First-principles data

[r2SCAN+rVV10] chalcopyrite CuAlTe2: density = 5.31 g/cm³, energy above competing phases = -32 meV/atom, cohesive energy = 3.62 eV/atom; vs lab value: density 5.5 g/cm³ (chalcopyrite)
[r²SCAN] Fe2MnGa (P4/mmm, no. 123): density = 7.78 g/cm³, energy above competing phases = 30 meV/atom, cohesive energy = 3.96 eV/atom, states at Fermi level = 0.57 per eV per atom
[r2SCAN+U] Mn2VO5 (Pnma, no. 62): density = 4.06 g/cm³, energy above competing phases = 36 meV/atom
[r2SCAN+rVV10] RbBaBr3 (R3c, no. 161): density = 3.53 g/cm³, energy above competing phases = 84 meV/atom, cohesive energy = 3.75 eV/atom
[r²SCAN] Mg3Si9B36C (R3m, no. 160): density = 2.51 g/cm³, energy above competing phases = -2 meV/atom, cohesive energy = 5.80 eV/atom
[r²SCAN] ScZr3N4 (Cmmm, no. 65): density = 6.55 g/cm³, energy above competing phases = 8 meV/atom, cohesive energy = 7.05 eV/atom, states at Fermi level = 0.28 per eV per atom
[r2SCAN+rVV10] Ba2Ni2Cu (R-3m): density = 5.46 g/cm³, energy above competing phases = 3 meV/atom, cohesive energy = 3.68 eV/atom, states at Fermi level = 0.63 per eV per atom
[r²SCAN] Cu2ZnSiS4 (Pmn2_1, no. 31): density = 4.04 g/cm³, energy above competing phases = -15 meV/atom, cohesive energy = 3.89 eV/atom; vs lab value: density 3.964 g/cm³ (orthorhombic, calculated from X-ray cell)
[r²SCAN] Ta5Ga3 (I4/mcm, no. 140): density = 13.94 g/cm³, energy above competing phases = 14 meV/atom, cohesive energy = 6.37 eV/atom, states at Fermi level = 0.54 per eV per atom
[r²SCAN] Hf5Ge3 (P6_3/mcm, no. 193): density = 12.15 g/cm³, energy above competing phases = 8 meV/atom, cohesive energy = 6.17 eV/atom, states at Fermi level = 0.37 per eV per atom
[r²SCAN] ZrNb2C3 (P-3m1, no. 164): density = 7.34 g/cm³, energy above competing phases = 6 meV/atom, cohesive energy = 7.68 eV/atom, states at Fermi level = 0.28 per eV per atom
[r²SCAN] Fe8Al2Si (R-3m, no. 166): density = 6.78 g/cm³, energy above competing phases = 14 meV/atom, cohesive energy = 4.67 eV/atom, states at Fermi level = 0.63 per eV per atom
[r2SCAN+U] O1-NiO2 (P-3m1): density = 4.89 g/cm³, energy above competing phases = 144 meV/atom
[r2SCAN+rVV10] CdSbSe2Cl (C2/m, no. 12): density = 5.42 g/cm³, energy above competing phases = 12 meV/atom, cohesive energy = 2.87 eV/atom
[r2SCAN+U] CaAgVO4 (Pnma): density = 4.50 g/cm³, energy above competing phases = -9 meV/atom
[r²SCAN] LiCu2Ga4 (P4/mmm, no. 123): density = 6.72 g/cm³, energy above competing phases = 28 meV/atom, cohesive energy = 3.13 eV/atom, states at Fermi level = 0.23 per eV per atom
[r²SCAN] Cu2CdSiTe2S2 (C2): density = 5.25 g/cm³, energy above competing phases = 58 meV/atom, cohesive energy = 3.40 eV/atom
[r2SCAN+rVV10] MgTiF6 (R-3, no. 148): density = 3.14 g/cm³, energy above competing phases = -55 meV/atom, cohesive energy = 5.29 eV/atom
[r²SCAN] V2PtC (P6_3/mmc, no. 194): density = 10.96 g/cm³, energy above competing phases = 21 meV/atom, cohesive energy = 6.30 eV/atom, states at Fermi level = 0.56 per eV per atom
[r²SCAN] CuMnGaSe3 (Cc, no. 9): density = 5.15 g/cm³, energy above competing phases = 21 meV/atom, cohesive energy = 3.60 eV/atom
[r2SCAN+U] Cs4FeO3 (P-1, no. 2): density = 4.93 g/cm³, energy above competing phases = -10 meV/atom
[r2SCAN+rVV10] spinel CdSc2Se4: density = 4.86 g/cm³, energy above competing phases = -3 meV/atom, cohesive energy = 4.56 eV/atom
[r²SCAN] half-Heusler LiZnAs (F-43m, no. 216): density = 4.75 g/cm³, energy above competing phases = -123 meV/atom, cohesive energy = 2.60 eV/atom; vs lab value: density 4.58 g/cm³ (zincblende)
[r2SCAN+rVV10] hexagonal TaB2: density = 12.34 g/cm³, energy above competing phases = 60 meV/atom, cohesive energy = 7.63 eV/atom, states at Fermi level = 0.31 per eV per atom; vs lab value: density 12.6 g/cm³ (298 K), cohesive energy 502.9 kcal/mol (derived from formation enthalpy at 298 K)
[r2SCAN+rVV10] chalcopyrite AgInS2: density = 4.91 g/cm³, energy above competing phases = -10 meV/atom, cohesive energy = 3.55 eV/atom; vs lab value: density 5 g/cm³ (chalcopyrite, X-ray)
[r2SCAN+rVV10] ScIn2S4 (R-3m, no. 166): density = 3.98 g/cm³, energy above competing phases = 133 meV/atom, cohesive energy = 4.25 eV/atom, states at Fermi level = 0.48 per eV per atom
[r²SCAN] Th3HgC (Pm-3m): density = 11.57 g/cm³, energy above competing phases = 72 meV/atom, cohesive energy = 5.47 eV/atom, states at Fermi level = 0.67 per eV per atom
[r²SCAN] ZnIn2SnP4 (I-4, no. 82): density = 4.64 g/cm³, energy above competing phases = 3 meV/atom, cohesive energy = 3.20 eV/atom
[r²SCAN] ScNb2B6 (P6/mmm, no. 191): density = 5.79 g/cm³, energy above competing phases = 19 meV/atom, cohesive energy = 6.89 eV/atom, states at Fermi level = 0.21 per eV per atom
[r2SCAN+rVV10] TlAgHgSe3 (Cm): density = 7.20 g/cm³, energy above competing phases = 35 meV/atom, cohesive energy = 2.61 eV/atom, states at Fermi level = 0.02 per eV per atom
[r²SCAN] CaNb2O4 (Pbcm, no. 57): density = 5.47 g/cm³, energy above competing phases = -80 meV/atom, cohesive energy = 6.69 eV/atom
[r2SCAN+U] Fe4(P4O13)(PO4)(P2O7) (P-1, no. 2): density = 3.09 g/cm³, energy above competing phases = 29 meV/atom